First-principles data

When the reaction O-Si(SiCl3)Cl2* + H2O2 → O-Si(SiCl3)Cl(OOH)* + HCl (co-reactant's ligand exchange; following O-H* + Si2Cl6 → O-Si(SiCl3)Cl2* + HCl; the grafted Si is bonded to one O of the surface; SiCl3 = trichlorosilyl) on OH-terminated α-cristobalite SiO2(101) with 4.9 OH nm⁻² as single silanols (cell area 1.63 nm²) is calculated with HSE06-D3(BJ)//r2SCAN+rVV10 with a CCSD(T) cluster correction (remark: r2SCAN+rVV10 missed its lab check on barriers), the activation barrier (from the adsorbed state) is 1.02 eV, the transition-state energy (relative to the separated reactants) is 0.42 eV, the reverse barrier (from the adsorbed products) is 0.84 eV and the overall barrier (largest rise from any state to a later one, desorption included) is 1.02 eV. When the reaction I* + H* → HI(g) (recombinative desorption) at facing atoms of two dimer rows (Si-I and Si-H) on otherwise clean Si(001)-2×1 (2.36 nm² cell) is calculated with RPBE//r2SCAN+rVV10 (remark: r2SCAN+rVV10 missed its lab check on barriers; a spin crossing wasn't calculated; a state with two lone dangling bonds may have a lower, spin-polarized form; no saddle was found), the activation barrier is 1.98 eV.